HISS run on an O vacancy with added N near the interface of amorphous SiO2 on amorphous InGaZnO4, 0.3 Å into the amorphous SiO2 from interface 1 (remark: one site in one model; the passivant doesn't stay bonded at the defect; includes a wider rearrangement of the stack; an unsure charge correction; its depth differs with its charge; the same calculation in HSE06 missed its lab check) finished: E(+5/+1) − EV, with EV of amorphous InGaZnO4 = 2.21 eV